First-principles data

Formula & Symmetry & Theory & Remark & Formation energy [eV per atom] \\
\hline
Li6PO5I & F-43m, No. 216 & RPA@r²SCAN & - & -2.3 \\
CsAgCdS2 & P2/c & DFT-HSE06 & - & -0.8 \\
Co9ZnGa2 & P4/mmm, No. 123 & PET-OMat-S (machine-learned potential) & - & 0.0 \\
Cu3RuF7 & Cm, No. 8 & DFT-HSE06 & doubtful: it includes the strain energy of another functional's geometry & -1.5 \\
Ru2Ni2Ge3Si & Pm & TPSS & doubtful: it includes the strain energy of another functional's geometry & -0.3 \\
TiPtO4 & Imm2, No. 44 & DFT-PBEsol & - & -1.8 \\
VRe & Pm-3m, No. 221 & DFT (LDA) & doubtful: it includes the strain energy of another functional's geometry & -0.3 \\
Al2B4N3As3 & Amm2, No. 38 & rVV10 & - & -0.1 \\
CsMnOsO6 & P-31m, No. 162 & DFT-PBEsol & - & -1.4 \\
HfTi2Mo2N5 & R-3m, No. 166 & DFT (LDA) & doubtful: it includes the strain energy of another functional's geometry & -1.5 \\
Hf2STe3 & P-3m1, No. 164 & SOGGA & doubtful: it includes the strain energy of another functional's geometry & -1.0 \\
Sr4PdCu3 & Pmm2, No. 25 & MACE-MPA-0 (machine-learned potential) & - & -0.2 \\
NaHg2GaS4 & I-42m, No. 121 & vdW-DF3-opt2 & doubtful: it includes the strain energy of another functional's geometry & -0.6 \\
MnCu3Al2 & P4/mmm, No. 123 & DFT-PBEsol & not the ground state & -0.1 \\
RuCu3Ni5 & I-4m2, No. 119 & PET-OMat-S (machine-learned potential) & - & 0.6 \\
AuAgS4 & P2/c, No. 13 & DFT-PBEsol & - & -0.1 \\
Sc3BiSe2 & Immm & DFT-PBEsol & - & -1.3 \\
CsNa2As & R3m, No. 160 & mBEEF & - & -0.4 \\
Ti4Co3IrSb4 & P-43m, No. 215 & PET-OMat-S (machine-learned potential) & - & -0.7 \\
Cd2SnSiAs4 & Aem2 & DFT-r2SCAN & - & -0.2 \\
C11H15AgCl2N2O2 & P1, No. 1 & MACE-MPA-0+D3(BJ) (machine-learned potential) & - & -0.3 \\
HfAuF6 & R-3, No. 148 & DFT-r2SCAN & - & -2.8 \\
Mg4PdCu3 & P4/mmm, No. 123 & DFT-HSE06 & - & -0.3 \\
KAg3ZnC6N6 & P312, No. 149 & DFT-HSE06 & - & 0.2 \\